* GeSi5N8 (I-4), neutral V_N defect (next to 3 Si), 28-atom cell, from the pure elements: SevenNet-0 (machine-learned potential) defect formation enthalpy ΔHf 5.03 eV
* AlGaAsSb (P3m1), Te_Sb defect, under -2% of biaxial strain in the (0001) plane (on the ordered crystal's own axes), 1 in 9: DFT-LDA lattice constant a 4.034 Å, cell parameter along the c axis 6.923 Å, mean distance between the dopant and its 4 nearest neighbours 2.650 Å, relative change in volume per atom 0.663 %
* CrBr3, isolated sheet: DFT (PBE) highest spin magnetic moment among all atomic sites 3.183 Bohr magnetons
* Zr2Ti2VN5 (Imm2): DFT (PBE) (remark: doubtful: it includes the strain energy of another functional's geometry) ΔEf -1.77 eV/atom